DFT results

Task: estimate the DFT (LDA) result for lithium replacing tungsten in 2H-tungsten disulphide in P6_3/mmc (1 in 8) (remark: doubtful).
Answer: substitution energy 4.13 eV

Task: estimate the SG4 result for the (010) surface of C2S (Ca2SiO4) in C2/c (11.0 Å film).
Answer: electron affinity 2.38 eV

Task: estimate the DFT (PBEsol) result for the (100) surface of ScZr2Ni2 in P4/mbm (14.5 Å film).
Answer: calculated band gap 0.00 eV

Task: estimate the hybrid DFT (HSE06) result for the neutral potassium self-interstitial in KCdSbCl6 in P312 (27-atom cell) (remark: doubtful: two programs disagree under PBEsol).
Answer: calculated widest gap near the Fermi level 2.649 eV, calculated gap between filled and empty levels 1.657 eV, net spin moment of the cell 1 μB and largest spin moment on one atom 0.485 μB

Q: What does PET-OMAD-S (machine-learned potential) give for a neutral sulfur vacancy (site 4 of 8) in ordered Hf0.8Zr0.2S1.6Te0.4 in P3m1 (45-atom cell, from the pure elements) (remark: doubtful: it includes the strain energy of another functional's geometry)?
A: The formation energy is 3.39 eV.

Task: estimate the hybrid DFT (HSE06) result for a (110) slab of intermetallic Y3ZnGa2 (about 10 Å thick, with Sn for the outermost Ga).
Answer: work function 3.88 eV

Task: estimate the DFT (r2SCAN) result for the (100) surface of potassium trisulfide (K2S3) in Cmc2_1 (14.3 Å film).
Answer: electron affinity 3.22 eV

Q: What does hybrid DFT (HSE06) give for the (11-20) surface of Cd2Zn3STe4 in R3m (6.5 Å film)?
A: The surface energy is 0.20 J/m2.

Task: estimate the PET-OMAD-S (machine-learned potential) result for Sc4As2PS in Imma.
Answer: transverse speed of sound in a polycrystal 3.648 km/s and elastic Debye temperature 453.2 K

Q: What does EAM (force field) give for intermetallic Pd7Ag2 in P-31m?
A: The shear modulus (Hill average) is 43.07 GPa, the Young's modulus (Hill average) is 119.2 GPa, the elastic constant C11 is 245.1 GPa, the elastic constant C12 is 143.4 GPa, the elastic constant C13 is 127.4 GPa and the elastic constant C33 is 249.1 GPa.

Task: estimate the DFT (LDA) result for intermetallic Na9Li6Mg in R3m (close pair) (remark: doubtful: the cells may differ in a second way, such as a distortion that only some of them made, so their differences needn't come from the stated change).
Answer: interaction energy of the pair (negative for attraction) -0.345 eV

Task: estimate the DD-r²SCANH result for Fr2MoOCl5 in I4mm.
Answer: calculated widest gap near the Fermi level 4.864 eV, calculated gap between filled and empty levels 4.864 eV and largest spin moment on one atom 0.533 μB

Task: estimate the DFT (r2SCAN) result for the (001) surface of rock-salt silver(I) fluoride in Fm-3m (7.3 Å film).
Answer: ionization potential 5.50 eV

Task: estimate the DFT (PBEsol) result for schreibersite (Fe2NiP).
Answer: volume 10.6 Å³/atom

Q: What does HSE12s give for LaYGeSe in R3m?
A: The density of states within about 0.2 eV of the Fermi level is 0.147 states/eV per atom.

Q: What does DFT (PBEsol) give for zinc replacing mercury in zinc-blende mercuric selenide (1 in 16)?
A: The substitution energy is -0.84 eV.